Simulation summary

[DFT-PBEsol] intermetallic Co₄Pd in No. 166, (112̄0) surface plane, 5.1-Å-thick slab: density of states within about 0.2 eV of the Fermi level = 1.030 states/eV per atom, largest spin moment on one atom = 1.944 μB
[DFT-r2SCAN] intermetallic YPt₂Pd₃ in No. 166, (0001) surface plane, 7.0-Å-thick slab: mean distance to the nearest neighbour = 2.803 Å, distance between the film's outermost nuclei = 4.979 Å, shortest distance between two atoms = 2.792 Å
[vdW-DF-cx] hafnium tantalum silicide HfTaSi in No. 139, (0 0 1) surface plane, 7.2-Å-thick slab: density of states within about 0.2 eV of the Fermi level = 0.598 states/eV per atom
[r2SCAN+rVV10] rock-salt ZrN in No. 225, H_N, 1 out of 16: density of states within about 0.4 eV of the Fermi level = 0.306 states/eV per atom
[PET-OMat-S (machine-learned potential)] TaCr2 in Fd-3m, Na substituting for Ta, 1 in 8: substitution energy = 4.38 eV
[rVV10] 2H-WTe₂, As_W, 1 out of 8: substitution energy = 1.98 eV
[DFT (LDA)] intermetallic YHf₂Rh₃ in No. 123, (1 0 1) surface plane, 9.2-Å-thick slab: theoretical band gap = 0.00 eV
[MACE-MPA-0 (machine-learned potential)] intermetallic Ta₅Pt in No. 12, (1 0 0) surface plane, 9.6-Å-thick slab: surface energy = 2.83 J/m2
[DFT-PBEsol] cerium indium carbide Ce₃InC in No. 166, Ge_In, 1 out of 7: lattice constant a = 6.919 Å, lattice constant c = 8.471 Å, mean distance from the doped site to its 12 nearest neighbours = 3.383 Å, change in volume per atom = -0.989 %
[DFT-HSE06] intermetallic Zr₁₂PdIn₃ in No. 123: density of states within about 0.4 eV of the Fermi level = 0.809 states/eV per atom
[DFT-HSE06] SrBiAs in Cmcm, neutral Sr vacancy, 30-atom cell, from the pure elements (remark: doubtful: it includes the strain energy of another functional's geometry): defect formation energy = 3.62 eV
[DFT-HSE06] palladium gold tin antimonide PdAuSn₆Sb₂, slab model of the (100) surface, around 12 Å in thickness, indices relative to the ordered structure's axes, outermost Sn exchanged for Pb: density of states within about 0.2 eV of the Fermi level = 0.315 states/eV per atom
[DFT-HSE06] Nb4CrN5 in I4/m, (001) surface, 6.5 Å film: density of states within about 0.2 eV of the Fermi level = 0.223 states/eV per atom, spin polarisation near the Fermi level = 34.77 %, largest spin moment on one atom = 3.144 μB
[DFT-PBEsol] cerium lutetium gallium oxide CeLuGa₂O₆ in No. 155: energy of formation = -2.66 eV/atom
[DFT-HSE06] intermetallic HfFe₄Pt in No. 216, neutral V_Pt, relative to the pure elements, supercell of 24 atoms (remark: doubtful: it includes the strain energy of another functional's geometry): defect formation energy = 4.29 eV
[PBEsol+D3(BJ)] Al₃As₂Sb in No. 6, neutral V_As (site 3 of 4), relative to the pure elements, supercell of 48 atoms (remark: doubtful: it includes the strain energy of another functional's geometry): defect formation energy = 4.07 eV
[rVV10] calcium manganese chloride CaMnCl₄ in No. 10, two-dimensional crystal, layer count 1: ionization energy = 6.60 eV
[DFT-PBEsol] calcium tin zinc oxide CaSnZn₂O₄ in No. 25: volume = 15.9 Å³/atom
[DFT-r2SCAN] half-Heusler ZrPdGe: volume = 19.2 Å³/atom
[r2SCAN+rVV10] intermetallic Pt₂Ni₃Al₅ in No. 123, (1 0 1) surface plane, 5.8-Å-thick slab: work function = 4.25 eV
[DFT-HSE06] Ga₆N₅Sb in No. 6, neutral N_Ga (site 1 of 6), 24 atoms per supercell: density of states within about 0.4 eV of the Fermi level = 0.057 states/eV per atom
[DFT-PBEsol] BaMnWO6 in P312, (11-20) surface, 7.6 Å film: largest spin moment on one atom = 2.523 μB
[DFT-r2SCAN] VPd2Au2 in I4/mmm: volume = 15.6 Å³/atom
[DFT-r2SCAN] manganese tin indium sulfide MnSnIn₄S₈ in No. 160, neutral Sᵢ, relative to the pure elements, supercell of 28 atoms (remark: not the ground state; doubtful): defect formation energy = 1.31 eV